Simulation summary

Crystal & Space group & Method & Remark & Result \\
\hline
SrAs & R-3m & r²SCAN+rVV10 & - & largest local moment 0.14 Bohr magnetons; Js 0.01 T; magnitude of the spin polarisation P at the Fermi energy 49 %; energy gain of the FM state over the most stable alternative spin configuration 11.5 meV per magnetic atom \\
CsMnAuTe2 & Cmme & r²SCAN+rVV10 & - & largest local moment 4.28 Bohr magnetons; Js 0.00 T; energy gain of the FM state over the most stable alternative spin configuration -166 meV per magnetic atom \\
AlO3Ti & R32 & DFT-r2SCAN & the magnetic order is undecided & largest local moment 0.64 Bohr magnetons; Js 0.00 T \\
LaHoZn2 & Fm-3m & DFT-r2SCAN & 4f moments left out; the magnetic order is undecided & largest local moment 0.08 Bohr magnetons; Js 0.05 T; magnitude of the spin polarisation P at the Fermi energy 18 %; energy gain of the FM state over the most stable alternative spin configuration 1 meV per magnetic atom \\
Al5Mn2Th & Immm & DFT-r2SCAN & - & largest local moment 3.04 Bohr magnetons; Js 0.48 T; magnitude of the spin polarisation P at the Fermi energy 29 %; energy gain of the FM state over the most stable alternative spin configuration 14 meV per magnetic atom \\
H3TiV & Pmm2 & DFT-r2SCAN & - & largest local moment 1.02 Bohr magnetons; Js 0.00 T; magnitude of the spin polarisation P at the Fermi energy 27 %; energy gain of the FM state over the most stable alternative spin configuration -133.6 meV per magnetic atom \\
Li3Cu2SbO6 & C2/c & DFT-r2SCAN & - & largest local moment 0.59 Bohr magnetons; Js 0.00 T; energy gain of the FM state over the most stable alternative spin configuration -100 meV per magnetic atom \\
HMn2Rh & I-4m2 & DFT-r2SCAN & - & largest local moment 3.15 Bohr magnetons; Js 0.00 T; magnitude of the spin polarisation P at the Fermi energy 0.0 %; energy gain of the FM state over the most stable alternative spin configuration -73 meV per magnetic atom \\